DFT results

HfNCl (space group Pmmn), sheet, 1 layer | r2SCAN+rVV10 | ionization potential 6.42 eV
MoReS2Te2 (space group #44), Se at the Te position (next to 2 Mo and 1 Re), site fraction 1/8 | DFT (PBE) (remark: doubtful) | N(E) within ~0.4 eV of EF 0.426 states/eV per atom
1T-VTe2 | PBE+D3(BJ) | net magnetic moment μ 0.25 μ_B/atom
SnHfGe2 (space group #160), (11-20) surface plane, t_film = 4.3 Å | DFT (LDA) (remark: doubtful: the cells may differ in a second way, such as a distortion that only some of them made, so their differences needn't come from the stated change) | vacuum work function 3.88 eV
Bi3Se4 (space group #166), P at the Se position (6-fold site), 25% P doping | PBE+D3(BJ) | N(E) within ~0.4 eV of EF 0.036 states/eV per atom
InN, (11-20)-oriented film, around 7 angstroms thick, outermost indium swapped out for aluminum | DFT (PBEsol) | calculated Eg (direct) 1.155 eV
LaYTe6 (space group #38), 2D form, 1 monolayer | PBE+D3(BJ) (remark: doubtful) | cleaving energy 0.44 J m-2
K3P (space group #194), neutral vacancy on the K sublattice (9-fold site), 24 atoms per supercell | DFT (LDA) (remark: doubtful) | total magnetic moment per cell 1 μB
V2MnCoSb2 (space group #160), (11-20) surface plane, t_film = 8.3 Å | DFT (r2SCAN) (remark: doubtful) | ionization potential 4.34 eV
AuCuSn2 (space group P-3m1), (11-20) surface, 8.6 Å film | PET-MAD-S 1.6 (machine-learned potential) | surface energy γ 0.85 J m-2
15R-ZnS (space group R3m), (11-20) surface, 7.7 Å film | DFT (PBEsol) | electron affinity (EA) 3.70 eV [measured: ZnS (phase not stated): electron affinity = 3.9 eV (300 K)]
NbSiAs (space group P4/nmm) | DFT (PBEsol) | formation enthalpy -0.68 eV/atom